Within transition-state theory on optB88-vdW//r2SCAN+rVV10, Mo(CO)6 adsorbed on a full inhibitor layer of benzotriazole (bound by benzotriazole + OH* → C6H4N3* + H2O; 2.1 per nm²), less one molecule per cell, on a-SiO$_2$ (4.1 OH/nm²) (in-plane cell area 1.45 nm²) (remark: not checked against measurements; one patch of a glass that a learned potential made; the reference layer relaxed to a lower form; the slab has a lower form; with estimated vibrations) is found to have an Arrhenius activation energy E$_a$,des for desorption of the intact molecule, T = 250 °C of 0.66 eV, a log10 of the molecular desorption rate constant in s⁻¹ at 150 °C of 8.6, a log10 of the molecular desorption rate constant in s⁻¹ at 250 °C of 10.1 and a log10 of the molecular desorption rate constant in s⁻¹ at 350 °C of 11.1.

the gas-phase dissociation GeBr2 → GeBr + Br was studied in PBE0-D3(BJ)//ωB97X-D3(BJ) (remark: not checked against measurements), where its bond strength (BDE, 0 K) equals 3.46 eV.

The reaction CH3Cl(g) → CH3* + Cl* (dissociative adsorption) at two neighbouring top atoms (bare C and bare C) on 4H-SiC(000-1), otherwise H-terminated (in-plane supercell area 0.98 nm²) was studied in RPBE//r2SCAN+rVV10 (remark: not checked against measurements), where its adsorption energy before reaction (negative if bound) equals 0.06 eV and its overall reaction energy, from the separated reactants to the product equals -2.67 eV.

An O atom (bonded to 3 Ga; to 4 Ga without the defect; 3.83 Å from the defect) at an O vacancy holding one H (charge +1; as H on metal; the missing O was bonded to 3 Ga; nearest metals Ga at 1.7 Å, Ga at 1.9 Å, Ga at 2.1 Å, Ga at 3.3 Å and Ga at 3.4 Å) in Ga$_2$O$_3$ (amorphous) was studied in r2SCAN (remark: such values missed their lab check; a learned potential made the glass), where its nuclear quadrupole coupling constant C_Q of ¹⁷O equals 3.38 MHz and its η$_Q$ equals 0.77.

Within ωB97M-V//ωB97X-D3(BJ), gaseous RuCl(OH) (name: chloro(hydroxo)ruthenium) is found to have a Ru 4d weight in the hole orbital created by vertical ionization of 100 % and a √⟨r²⟩ of the orbital emptied upon vertical ionization of 1.0 angstrom.

Within HISS, an As dangling bond (backed by one Al, one Ga and one In) with added Cl near the interface of Al2O3 on As-terminated In0.5Ga0.5As(001) (0.8 Å inside In$_{0.5}$Ga$_{0.5}$As from interface 2, where its bottom As-terminated (001) surface meets Al$_2$O$_3$) (remark: one site in one model; shallow levels aren't counted; a lower structure may be missing; the passivant doesn't stay bonded at the defect; includes a wider rearrangement of the stack; the defect moves or rebonds away from this site) is found to have a lowest-energy charge state with the Fermi level at the In$_{0.5}$Ga$_{0.5}$As valence band edge of -1 e and a q (E$_F$ at In$_{0.5}$Ga$_{0.5}$As CBM) of -2 e.

gaseous SnMe3(NC4H8) (name: trimethyl(pyrrolidino)tin) was studied in binary-encounter-Bethe (BEB) theory on Hartree-Fock orbitals with an ωB97M-V threshold (remark: not checked against measurements), where its electron collisional ionisation rate coefficient in a Maxwellian plasma with kT_e = 2 eV equals 8.3e-16 m³/s, its electron collisional ionisation rate coefficient in a Maxwellian plasma with kT_e = 3 eV equals 5.6e-15 m³/s, its electron collisional ionisation rate coefficient in a Maxwellian plasma with kT_e = 5 eV equals 3.4e-14 m³/s and its electron collisional ionisation rate coefficient in a Maxwellian plasma with kT_e = 10 eV equals 1.7e-13 m³/s.

Within DD-PBE0, the F dopant at the O site of amorphous In-Ga-O with cation ratio In:Ga = 1:1 (on a threefold-coordinated O site with Ga (1.84, 1.84 Å) and In (2.18 Å) neighbors in the pristine host) (remark: a learned potential made the glass; not checked against measurements; one site in one model) is found to have a V_O filling energy per ½F$_2$ (charge 0 vacant, +1 occupied, ε$_F$ at the CBM, negative if energy is released) of -3.97 eV and a V_O filling energy per ½F$_2$ (charge +2 vacant, +1 occupied, ε$_F$ at the CBM, negative if energy is released) of -4.41 eV.

A N-for-O substitution in GaInZnO$_4$ (space group R3m) (at the 3a Wyckoff position with 3 Ga nearest neighbours, average distance 1.91 Å) was studied in G₀W₀@r2SCAN + r2SCAN relaxation energies (remark: the host's gap may be too narrow; the carriers probably lie mostly on the host's atoms; not converged with the cell's size; not checked against measurements), where its (0/1−) charge transition level above the VBM equals 2.61 eV.

The 48 In atoms in amorphous In-Zn oxide (In:Zn = 2:1) (defect-free, quenched sample 1) was studied in r2SCAN (remark: not checked against measurements; a learned potential made the glass), where its standard deviation of the initial-state In 1s core-level shift across atoms equals 0.26 eV, its minimum initial-state In 1s binding energy shift relative to the mean equals -0.51 eV and its highest initial-state In 1s binding energy minus the mean for the same atoms equals 0.60 eV.

cubic SiC (3C, F-43m) with 3.7% of the silicon atoms replaced by tellurium (1.8×10²¹ cm⁻³) (periodic dopant array, charge state q = 0, cell fixed to the undoped r2SCAN lattice, local symmetry -43m, no SOC) was studied in HSE06 on r2SCAN geometries (remark: not checked against measurements), where its computed intrinsic band gap of the host material equals 2.224 eV.

Ge migration by the interstitial mechanism in α-Al2O3 (space group R-3c) (path: the lowest for long-range travel within one plane, charge 0) was studied in HSE06 (remark: not checked against measurements), where its lowest principal component of the activation elastic dipole tensor, transition state minus the orientation average of the ground state (positive if the crystal expands) equals -7.1 eV, its middle eigenvalue of ΔP = P$_{saddle}$ − ⟨P$_{ground}$ state⟩, with ⟨ ⟩ the average over orientations (positive for lattice expansion) equals 9.3 eV and its highest principal value of the activation elastic dipole tensor (saddle point minus orientation-averaged ground state, positive for expansion) equals 26.0 eV.

HF* + * → F* + H* on Si-terminated TaSi$_2$(10-12), with * a surface site was studied in r2SCAN+rVV10//rev-vdW-DF2 (remark: the same calculation in rev-vdW-DF2 missed its lab check), where its transition-state energy relative to the adsorbed reactant equals 0.14 eV and its transition-state energy referenced to the vapor-phase reactant equals -0.09 eV.

the aqueous cleavage of the Si-N bond of Si(NHSiH3)3-NH2 (a cluster model of silicon nitride) by OH⁻ with N(CH3)4⁺ (3 further explicit waters, etchant at 1 mol/L, its parts already together, associative path) was studied in B3LYP-D4/C-PCM (remark: this method missed its lab check; ωB97M-V's Si-N barriers are far below those from measured etch rates), where its ΔG(lower → upper point) at T = 25 °C using the barrier-determining pair from ωB97M-V equals 58.6 kJ mol⁻¹.

An O atom (bonded to 3 Ga; 2.84 Å from the defect) at interstitial H (charge +1; as a hydroxyl; nearest metals Zn at 2.3 Å, Ga at 2.4 Å, Ga at 2.8 Å, Zn at 3.0 Å and Zn at 3.1 Å) in amorphous Ga-Zn mixed oxide with a molar Ga-to-Zn ratio of 1:2 was studied in r2SCAN (remark: such values missed their lab check; a learned potential made the glass; includes a lasting rearrangement of the glass), where its nuclear quadrupole coupling constant C_Q of ¹⁷O equals 4.68 MHz and its η$_Q$ equals 0.21.

Y on Hf's site in monoclinic HfO2 (space group P21/c) (in its lowest form at each charge) was studied in DD-r2SCAN (remark: not checked against measurements), where its lowest principal value of the elastic dipole tensor for q = -1, E$_F$ = E$_{VBM}$ (positive = expansive) equals 7.4 eV, its elastic dipole tensor, middle principal component, q = -1, E$_F$ at VBM, positive if the defect expands the lattice equals 9.5 eV and its maximum principal elastic dipole, charge -1, E$_F$ − E$_{VBM}$ = 0 (positive for expansion) equals 14.0 eV.

A C atom (bonded to 3 H and Al) of intact adsorbed AlMe2Cl on bare Ir(111) (coverage 0.98 per nm²) was studied in RPBE ΔSCF on r2SCAN+rVV10 geometries (remark: not checked against measurements; partly dissociated, with a bond stretched by over 18%), where its ΔE$_B$(C 1s) relative to C bound to 3 H and Al in gaseous Me2AlCl, after adding the work function Φ of the adsorbate-free surface equals -1.55 eV.

Within ωB97M-V/SMD//B3LYP-D4, the reaction of Ga(OH)$_2$(H$_2$O)–NHGa(OH)$_2$(H$_2$O) (model compound for GaN) with HF and the H$_3$O⁺ ion that cleaves the Ga–N linkage in water (via initial addition of the incoming ligand to the metal, 1 M etchant as a preformed complex, 3 added explicit waters) (remark: this method missed its lab check; includes the metal's uptake of water; the metal may hold too few waters; forms with a further bridge, which can be much lower, were left out) is found to have an E$_{elec}$(RC) rel. to isolated reactants of -111.0 kJ mol⁻¹, a relative electronic energy of TS1 (Ga–F bond forming, separated reactants = 0) of -97.6 kJ mol⁻¹, an electronic energy of the uncleaved intermediate with a new non-water group attached to the metal, relative to the sum of the isolated reactant energies of -155.4 kJ mol⁻¹, a ΔE(TS2, Ga–N cleavage) relative to separated reactants of -66.8 kJ mol⁻¹ and an electronic energy ΔE of the product complex referenced to the free reactants of -155.9 kJ mol⁻¹.

The reaction [C2H5S]* + HfCp(NMe2)3 → NMe2* + [C2H5S]Hf(C5H5)(NMe2)2 (HfCp(NMe2)3 = (cyclopentadienyl)tris(dimethylamido)hafnium) at a full inhibitor layer of ethanethiol (bound by EtSH → C2H5S* + ½ H2; 6.1 per nm²) on clean Cu(111) (in-plane cell area 1.48 nm²) was studied in r2SCAN+rVV10 (remark: not checked against measurements; a surface atom is drawn up, over an unknown barrier; the separated products may be too high), where its reaction energy from the separated reactants to the separated products equals 2.25 eV.

an adlayer of SiH3 on Si-terminated PtSi(011) (axes b < a < c) (1.58 nm² cell) was studied in rev-vdW-DF2, where its work function Φ at 0.6 nm⁻² equals 4.97 eV, its mean net charge per adsorbate from Bader analysis, coverage 0.6 per nm² equals 0.17 e, its work function Φ at 2.5 nm⁻² equals 4.81 eV, its mean net charge per adsorbate from Bader analysis, coverage 2.5 per nm² equals 0.14 e, its work function Φ at 3.8 nm⁻² equals 4.75 eV and its mean net charge per adsorbate from Bader analysis, coverage 3.8 per nm² equals 0.12 e.

Within RPBE//r2SCAN+rVV10, the reaction Zr* + 4 F* + 4 SiBr4(g) → Zr vacancy + ZrBr4(g) + 4 SiFBr3(g) at a top Zr atom (originally bonded to already come out onto the surface, 6.4 Å from its site, and has 6 F) on F-covered monoclinic ZrO$_2$(-111), 18.0 F atoms/nm² (1.33 nm² cell of a rebuilt version of the surface) (remark: r2SCAN+rVV10 missed its lab check on which materials etch; the surface has many rebuilt forms, and lower ones may exist; the surface is metastable, as it has a lower form) is found to have an overall ΔE per removed atom of 0.00 eV.

Within r2SCAN+rVV10, w-Al$_{0.75}$Sc$_{0.25}$N:Y with Y at 12.5% of cation sites (zero stress, one Al$_{30}$Sc$_{12}$Y$_6$N$_{48}$ SQS supercell, coherent switching path through the planar layered-hexagonal structure) (remark: this method missed its lab check; real films switch at far lower fields) is found to have an intrinsic coercive field for forward switching, from the steepest slope of the energy path of 15.2 MV/cm and an intrinsic coercive field from the maximum slope of the switching path, backward of 15.3 MV/cm.

Within PBEsol, perovskite SrTiO$_3$ with 4 Sr replaced by La and 4 Ti by Ga in a supercell of 8 formula units (P1, one SQS, σ$_{ij}$ = 0, pseudocubic frame with a ≤ b ≤ c) (remark: the same calculation in PBEsol on the r2SCAN+rVV10 structure missed its lab check) is found to have an optical dielectric constant ε$_{opt}$ (E ∥ a) of 5.43, a b-axis optical permittivity of 5.41 and a clamped-ion dielectric constant in the c direction of 5.50.

Within PBE0-D3(BJ)//ωB97X-D3(BJ), the gas-phase abstraction Zn(C2H5)2 + Cl → Zn(C2H4)(C2H5) + HCl is found to have an enthalpy change of the reaction at 298 K of -48.0 kJ mol⁻¹.